First-principles data

When an ordered monolayer of the thiol C12H23F3S (R-SH → RS* + H*, R = 12,12,12-trifluorododecyl, H* on a surface anion) on bare monoclinic ZrO2(-111) (4.51 molecules per nm², 2 per cell) is calculated with optB88-vdW on rev-vdW-DF2 geometries (remark: not checked against measurements; protons moved, so the layer isn't quite the equation's product), the reaction energy per molecule (from the uncoated surface and the gas, negative if favourable) is -2.29 eV.